Computed values

[transition-state theory on r2SCAN+rVV10] pristine Mo(110), Mo(CO)6 adsorbed on a full inhibitor layer of butyltrihydroxysilane (bound by Si(nBu)(OH)3 → SiC4H11O3* + ½ H2; 5.2 per nm²), less one molecule per cell,, 1.54 nm² cell, gas at 10 Pa (remark: not checked against measurements; the reference layer relaxed to a lower form; with estimated vibrations): log10 θeq of the intact molecule at 250 °C, neglecting reactions = -8.9
[HSE06-D3(BJ)//r2SCAN+rVV10] Si(110):H with one Si–H bond per top-layer atom, reaction Si-H* + HfCp(NMe2)3 → Si-Hf(NMe2)3* + CpH (HfCp(NMe2)3 = (cyclopentadienyl)tris(dimethylamido)hafnium), 1.25 nm² cell (remark: not checked against measurements; the gaseous product is hardly bound there): ΔE, separated reactants → adsorbed products = 1.35 eV
[transition-state theory on rev-vdW-DF2//r2SCAN+rVV10] pristine Cu(111), bis(cyclopentadienyl)dimethylhafnium adsorbed on a full inhibitor layer of 3-hexyne (bound by hexyne → C6H9* + ½ H2; 2.7 per nm²), 1.48 nm² cell, gas at 10 Pa (remark: not checked against measurements; with estimated vibrations): log10 θeq of the intact molecule at 250 °C, neglecting reactions = -9.9
[optB88-vdW//r2SCAN+rVV10] bare TiN(100) surface, reaction RuO4 → RuO3* + O* at a full inhibitor layer of 1-hexyne (bound by BuCCH → C6H9* + ½ H2; 5.6 per nm²), 1.78 nm² cell (remark: not checked against measurements; a surface atom is drawn up, over an unknown barrier; other bonds change too; the inhibitors move aside, over an unknown barrier): ΔE, separated reactants → adsorbed products = -5.50 eV